Simulation summary

PBEsol gives Ba2HgTe2F2 (P-4m2) a frequency of the lowest Γ-point optical mode (negative values denote imaginary frequencies) of 39.70 1/cm.